Calculated properties

HSE06 on r²SCAN geometries run on fluorinated α-Al2O3(0001), with 15.3 bridging F per nm², recoil ejection of O from the surface, kick 25° from the outward normal at a random open azimuth to the O atom, which has 4 O-Al bonds to the surface and lies 2.07 Å below the highest atom, 1.37 nm² cell at 0 K (remark: not checked against measurements) finished: frozen-atom removal energy (to take neutral O far away with every atom frozen) = 9.94 eV
HSE06 on r²SCAN geometries run on amorphous HfO2 with 6.7 OH per nm², then modified (added HCl: 6.7 per nm²), recoil ejection of H3O from the surface, non-covalently held H₃O, kicked as one body along the outward surface normal, O depth 0.41 Å from the topmost atom, 1.19 nm² cell, 0 K (remark: not checked against measurements; it's an ion on the surface but leaves neutral, so this includes moving an electron; a learned potential made the glass) finished: frozen-atom removal energy (to take neutral H3O far away with every atom frozen) = 7.11 eV
r²SCAN+rVV10 on r²SCAN geometries run on Si(111) with one Si-H bond per outermost atom, of which 5.2 per nm² are converted to Si-I, recoil ejection of I from the surface, topmost I, bonded to 1 surface Si atom, initial velocity along the outward normal, 1.15 nm² supercell, T = 0 K (remark: the same calculation in r2SCAN missed its lab check on differences between elements' cohesive energies) finished: frozen-atom removal energy (to take neutral I far away with every atom frozen) = 2.98 eV
DFT-r2SCAN run on clean Al(110) surface after addition of 13.3 Cl/nm², recoil ejection of AlCl from the surface, kick along the outward normal to the group fragment of 1 Al and 1 Cl as a whole with ligands that it shared with its neighbours, which has 6 Al-Al and 1 Cl-Al bonds to the surface and whose Al lies 5.69 Å below the highest atom, 0.90 nm² cell at 0 K (remark: this method missed its lab check on differences between elements' cohesive energies) finished: frozen-atom removal energy (to take neutral fragment of 1 Al and 1 Cl far away with every atom frozen) = 4.10 eV
RPBE on r²SCAN geometries run on initially bare Ge(100), with buckled dimers (p(2×2)), then modified (added O: 0.8 per nm²), recoil ejection of O from the surface, kick along the outward normal to the O atom, which has 2 O-Ge bonds to the surface and is outermost, 1.28 nm² cell at 0 K (remark: the same calculation in r2SCAN missed its lab check on differences between elements' cohesive energies) finished: frozen-atom removal energy (to take neutral O far away with every atom frozen) = 5.65 eV
RPBE on r²SCAN geometries run on F-modified a-InGaZnO₄ (O → 2 F, 7.7 per nm²), initially bare, recoil ejection of In from the surface, θ = 0° kick along the outward normal to In, anchored by 2 In-O and 4 In-F bonds, 1.78 Å below the highest atom, 1.16 nm² cell, 0 K (remark: not checked against measurements; a learned potential made the glass) finished: frozen-atom removal energy (to take neutral In far away with every atom frozen) = 11.73 eV
PBEsol on r²SCAN geometries run on initially bare W(110), then modified (added H: 3.5 per nm²), recoil ejection of W from the surface, kick along the outward normal to the W atom, which has 10 W-W and 1 W-H bonds to the surface and lies 1.06 Å below the highest atom, 0.85 nm² cell at 0 K (remark: the same calculation in r2SCAN missed its lab check on differences between elements' cohesive energies; the free atom's calculated spin isn't the real one's) finished: frozen-atom removal energy (to take neutral W far away with every atom frozen) = 11.37 eV